Computed values

| Compound | Symmetry | Method | D_calc [g cm⁻³] | Energy relative to the most stable decomposition products [meV/atom] | Density of states at the Fermi energy [per eV per atom] |
|---|---|---|---|---|---|
| Fe2OsO6 | P42/mnm | r2SCAN+U | 6.96 | 13 | 0.18 |